DFT results

[DFT (r2SCAN)] amorphous In-Ga oxide (In:Ga = 1:2), O atom (bonded to 3 Ga; 2.58 Å from the defect) at an O vacancy holding one H (charge -1; as H on metal; the missing O was bonded to 1 In and 2 Ga; nearest metals Ga at 1.7 Å, Ga at 1.9 Å, In at 2.2 Å, In at 3.2 Å and Ga at 3.5 Å) (remark: such values missed their lab check; a learned potential made the glass; the structure isn't a minimum in HSE06; metals trap two of the electrons, and in HSE06 such forms are almost never as stable as charge +1): C_Q (e²qQ/h) of ¹⁷O = 6.72 MHz, asymmetry η_Q of the quadrupole coupling tensor = 0.28
[LAK on r2SCAN geometries] amorphous-phase In2O3, In atom (neighbours O at 2.06, 2.14, 2.26, 2.27, 2.32 and 2.40 Å; nearest metal In at 3.19 Å; 5.8 Å from the defect) at an O vacancy holding one H (charge 0; as H on metal; the missing O was bonded to 4 In; nearest metals In at 2.4 Å, In at 2.5 Å, In at 2.5 Å, In at 2.5 Å and In at 2.6 Å) (remark: not checked against measurements; a learned potential made the glass; it may ionize in a larger cell; the isotropic part lacks core polarization; this form is never the stable one in HSE06): isotropic hyperfine interaction with the indium-115 nucleus = 80.0 MHz, ¹¹⁵In hyperfine coupling tensor principal component (smallest in magnitude) = 78.0 MHz, intermediate-magnitude principal value of the ¹¹⁵In hyperfine tensor = 78.0 MHz, A_max(¹¹⁵In) (hyperfine principal value of largest magnitude) = 85.0 MHz
[DFT (r2SCAN)] a-La2O3/a-HfO2 interface with a nearby oxygen vacancy, 3.2 Å into the amorphous HfO2 from interface 1, at a site bonded to 4 Hf (remark: one site in one model; the glass itself may hold the carrier; the defect moves or rebonds away from this site; not converged with the cell's size; a lower structure may be missing; the same calculation in HSE06 missed its lab check): (+2/0) charge transition level above the VBM of amorphous La2O3 = 3.24 eV
[HSE06 on r2SCAN+rVV10 geometries] (100)-oriented 180° domain boundary in polar orthorhombic Hf0.5Zr0.5O2, space group Pca2_1, with the tetragonal pattern kept and the polar layers shifted by half a cell, cations ordered in planes that alternate along c (remark: not checked against measurements; no true barrier, as the top lies below an end in this method): barrier for the whole wall to move one step, with oxygen staying in its cation tetrahedron = -4.6 mJ/m²
[HSE06-D3(BJ)//r2SCAN+rVV10] Si(111) with one H bonded to every outermost Si atom, etch step (*Si)2SiI2 + I(g) → (*Si)SiI3 + *Si• (I• breaking the Si-Si back bond; once the site has reacted with 1 HI), 1.15 nm² cell (remark: not checked against measurements; without the halogen atom's spin-orbit coupling): adsorption energy of the unreacted molecule (negative = exothermic) = -0.69 eV
[DFT-PBEsol] rock-salt TaC, fluorine interstitial, in the lowest form on its migration path (remark: not checked against measurements): minimum principal component of the elastic dipole tensor (positive = expansive) = 15.1 eV, intermediate eigenvalue of the elastic dipole tensor (positive for lattice expansion) = 28.2 eV, highest principal component of the elastic dipole tensor, P_max (positive for expansion of the host) = 36.3 eV
[harmonic transition-state theory on RPBE//rev-vdW-DF2] SiH3CH3(ads) → CH3(ads) + SiH3(ads) on Mo/Si-terminated t-MoSi2(110): log10 of the forward rate constant in s⁻¹ at 200 °C = -1.1, log10 of the forward rate constant in s⁻¹ at 300 °C = 1.2, log10 of the forward rate constant in s⁻¹ at 400 °C = 2.7, 300 °C reverse rate constant per site at unit coverages, log10(k/s⁻¹) = 7.4, log10 of the reaction probability per gas-surface collision at 300 °C = -10.1
[r2SCAN+rVV10] ScF3(100) at its fivefold site, reaction Sc* + F* + Htfac(g) → Sc(tfac)* + HF(g) (tfac = trifluoroacetylacetonate) at a top Sc atom (originally bonded to 5 F), 1.62 nm² cell (remark: not checked against measurements; includes a rearrangement of the surface): reaction energy of ligand uptake = -1.10 eV
[DD-r2SCAN] theta-Al2O3 (space group #12), missing oxygen atom, on the O site with 3 Al neighbours at a mean 1.83 Å, net spin 1 μB at charge +1 and 0 μB at charge 0, in a metastable form at charge 0 (remark: one charge is never the lowest (negative U); such values missed their lab check): vertical emission energy for radiative electron capture at charge state +1 = 2.38 eV, optical ionization energy (vertical) for electron detrapping from charge 0 = 5.68 eV, vertical optical emission energy, defect to valence band, charge 0 before capture = 2.97 eV, vertical photoionisation energy for hole release from charge state +1 = 6.27 eV
[PBE0-D3(BJ) on r2SCAN+rVV10 geometries] borophosphosilicate glass with three B and two P to 14 Si (modelled as Si28B6P4O75), reaction B-O + CH3OH → B-OCH3 + H-O of one molecule with one B-O bond, at one 1.36 Å bond picked as typical, with the attacked B bonded to 3 O, and the leaving O to 1 B and 1 Si at an angle of 139° to the bond (remark: not checked against measurements; the glass is a bond-switching model; other bonds change too): energy of the unreacted molecule adjacent to the bond vs. the isolated molecule and guest-free glass = -0.43 eV
[r2SCAN + Landauer transport] Ni substituting for Al at the Σ3 (111)[1-10] symmetric tilt grain boundary in CsCl-type RuAl, 3.24 solute atoms per nm² (remark: this method missed its lab check on pure metals' clean boundaries; may not be converged): spin-up areal resistance = 4.25 fΩ m², RA_↓ = 3.78 fΩ m²
[TASK on r2SCAN geometries] Zn2SnO4 (P4122) with Sb on 6.25% of the Sn sites (7.7×10²⁰ cm⁻³), periodic array of neutral dopants, at the undoped r2SCAN lattice, no spin-orbit coupling (remark: not checked against measurements): Fermi level relative to the conduction band minimum in the rigid-band model of the undoped host with the same number of electrons = 0.888 eV, density of states at the Fermi energy for a rigid-band model of the pristine host with equal electron density = 1.6e+21 per eV per cm³
[DFT (r2SCAN)] a-In-Ga-O (cation ratio In:Ga = 2:1), Ga atom (bonded to 5 O; 3.91 Å from the defect) at an O vacancy (charge +2; the missing O was bonded to 3 In and 1 Ga; nearest metals Ga at 1.8 Å, In at 2.1 Å, In at 2.1 Å, In at 2.6 Å and Ga at 3.8 Å) (remark: such values missed their lab check; a learned potential made the glass; includes a lasting rearrangement of the glass): ⁷¹Ga quadrupolar coupling constant C_Q = 7.7 MHz, asymmetry η_Q of the quadrupole coupling tensor = 0.64
[DFT-PBEsol] cubic RuSi (space group #221), in compression along [100], other stresses relaxed (remark: past the first instability in r2SCAN): compressive load per unit instantaneous area at 12% axial shortening = 80.8 GPa, compressive load per unit instantaneous area at 14% axial shortening = 93.4 GPa, compressive load per unit instantaneous area at 16% axial shortening = 96.8 GPa, compressive load per unit instantaneous area at 17% axial shortening = 96.6 GPa, compressive load per unit instantaneous area at 17.5% axial shortening = 95.7 GPa, compressive load per unit instantaneous area at 18% axial shortening = 92.6 GPa
[DFT (r2SCAN)] zinc-blende GaP (space group F-43m), Ba on Ga's site: Q_Bader(Ba), q = +1 = 1.30 e, Q_Bader(Ba), q = 0 = 1.25 e, Q_Bader(Ba), q = -1 = 1.24 e
[r2SCAN+rVV10] otherwise clean GaN(10-10), band of the bend of GaH bonded to three N (mixed with the antisymmetric Ga-N stretch of NH bonded to three Ga; skeletal bend at NH bonded to three Ga; one mode per cell) at the reacting site before the step H* + H* → H2(g) (at two bonded surface atoms (Ga-H and N-H)), 1.3 nm² cell: harmonic vibrational wavenumber ν̃ = 643 cm⁻¹
[DFT (r2SCAN)] cubic BN (F-43m) doped with C on 6.25% of the N sites (5.3×10²¹ cm⁻³), periodic array of neutral dopants, at the undoped r2SCAN lattice, no spin-orbit coupling (remark: not checked against measurements): doping shift ΔE_v of the lowest-energy component of the split VB edge = -1.237 eV, spectral weight of the lowest VBM-derived level = 14 %, energy of the second-lowest VBM-derived level in the doped crystal relative to the undoped VBM = 0.558 eV, spectral weight of the second-lowest sublevel of the split valence band edge = 85 %
[optB88-vdW//rev-vdW-DF2] Co(acac)2 adsorbed on Co/Si-terminated CoSi(100) precovered with 5.1 CH3 per nm², 1.56 nm² cell, acac: acetylacetonate (remark: the same calculation in rev-vdW-DF2 missed its lab check on clean surfaces): adsorption energy E_ads (negative = bound) = -1.00 eV
[TASK] N-decorated V_O near the interface of amorphous Al2O3 on ZnO(11-20), 0.5 Å into the amorphous Al2O3 from interface 1 (remark: one site in one model; a metastable level in HSE06; the glass itself may hold the carrier; the defect moves or rebonds away from this site; includes a wider rearrangement of the stack; the same calculation in HSE06 missed its lab check): ε(+5/+4) − E_VBM, ZnO = 0.08 eV
[DFT-PBEsol] diffusion of the Si self-interstitial along the coincidence interface of B20 CoSi(001) with N-terminated TiN(111), matched at 6:15 surface cells, rotated by 0°, TiN strained by 1.5% and -2.4% (remark: the same calculation in r2SCAN missed its lab check; an idealized interface; the defect's lowest form includes an antisite, and might come apart; not relaxed in its magnetic state; the interface was relaxed in a higher electronic state): E_segr vs the same defect in bulk CoSi (<0 = bound) = -5.66 eV
[r2SCAN-D4//ωB97X-D3(BJ)] gas-phase oxidative addition of CH3OH to the acetylacetonate complex Rh(C2H4)2(acac), yielding RhH(C2H4)2(CH3O)(acac), acac: acetylacetonate (remark: the same calculation in ωB97M-V missed its lab check on transition metals' reaction enthalpies): enthalpy of reaction at 298 K = 64.8 kJ mol⁻¹
[DFT (r2SCAN)] Al vacancy near the interface of Si3N4 on polar Al0.25Ga0.75N surfaces, 5.8 Å into the Al0.25Ga0.75N from interface 1, the metal face, (0001), of Al0.25Ga0.75N against Si3N4, at a site bonded to 4 N (remark: one site in one model; shallow levels aren't counted; the defect moves or rebonds away from this site): stable charge state at the VBM of Al0.25Ga0.75N = 3 e, stable charge state at the CBM of Al0.25Ga0.75N = -3 e
[DFT (r2SCAN)] cubic LiF (space group #225), mode I cleavage on (111), cut between atomic planes 1.15 Å apart, with Li outermost on one side and F on the other (remark: may depend on the slab's thickness): unrelaxed cleavage energy at full separation = 10.053 J m⁻²
[r2SCAN molecular dynamics] Si3N4, Si recoil, β-Si3N4 structure, bonded to 4 N, 182-atom cell at 0 K, kicked along [-0.54 0.06 0.49 -1], 34° from pointing at a bonded neighbour, on a line that passes 0.3 Å from the Si atom 3.0 Å ahead: peak kinetic energy of the most energetic secondary recoil for a primary recoil of 11.9 eV = 2.7 eV, peak kinetic energy of the most energetic secondary recoil for a primary recoil of 17.2 eV = 3.9 eV, peak kinetic energy of the most energetic secondary recoil for a primary recoil of 20.6 eV = 4.6 eV, peak kinetic energy of the most energetic secondary recoil for a primary recoil of 24.8 eV = 5.3 eV, peak kinetic energy of the most energetic secondary recoil for a primary recoil of 29.7 eV = 6.3 eV, peak kinetic energy of the most energetic secondary recoil for a primary recoil of 35.7 eV = 7.2 eV